compound; symmetry; system; functional; calculated widest gap near the Fermi level [eV]; calculated gap between filled and empty levels [eV]
TiCoPtAl; R3m; neutral Ti vacancy, 32-atom cell; HSE06; 0.367; 0.000